formula  symmetry  method  result
B4C  Cm  DD-r2SCANH  DD-r2SCANH minimum direct gap minus fundamental gap 0.31 eV
MoSi2(110)/Ag3PSe4(010) junction  -  r2SCAN+rVV10  d_min (film–substrate) 2.36 Å; interface dipole Δ -0.757 eV